Simulation summary

uncovered (111) face of CoSi<sub>2</sub> with a terminal silicon–cobalt–silicon trilayer, surface Si atom (bonded to 3 Co and Si, and to N of the adsorbate; 0.1 Å above the adsorbate-free surface's top heavy atom) beside intact adsorbed Zr(NEtMe)4, surface concentration Γ = 0.91 nm⁻² / PBEsol ΔSCF on r²SCAN+rVV10 geometries (remark: its lab check passed, but had no case like this) / Si 2p3/2 binding energy (referenced to the Fermi level, calibrated to one measured line) 99.55 eV / silicon 2p3/2 core-electron binding energy shift (ΔCEBE) from the same level in the substrate -0.03 eV